Computed values

When BaIrSi (P4/nmm, no. 129) is calculated with r²SCAN, the volume is 28.3 A^3/atom.

We ran r2SCAN+rVV10 on Ag<sub>2</sub>Cl<sub>4</sub>Mg (Fd-3m, no. 227) and found that its bulk modulus K is 46 GPa.

When Zn2ZrTiN4 (Pc) is calculated with HSE06, the computed energy gap is 2.97 eV.

When AlInO<sub>5</sub>Sr<sub>2</sub> (Ima2, no. 46) is calculated with r²SCAN, the calculated density is 5.17 g/cc, the energy relative to the most stable decomposition products is 12 meV per atom and the energy of cohesion is 5.47 eV atom⁻¹.

We ran r²SCAN on Ta7MoN8 (Imm2) and found that its formation energy is -1.23 eV atom⁻¹.

When Cu<sub>3</sub>HRh (P3m1, no. 156) is calculated with r²SCAN, the formation energy is 0.02 eV atom⁻¹.

We ran r²SCAN on CoIrGa2 (Fm-3m) and found that its shear elastic modulus is 67 GPa and its Young's modulus E is 181 GPa.

We ran r²SCAN on N<sub>4</sub>NbTi<sub>2</sub> (P-3m1, no. 164) and found that its calculated density is 5.87 g/cc, its energy relative to the most stable decomposition products is 268 meV per atom, its energy of cohesion is 6.28 eV atom⁻¹ and its electronic DOS g(E<sub>F</sub>) is 0.35 per eV per atom.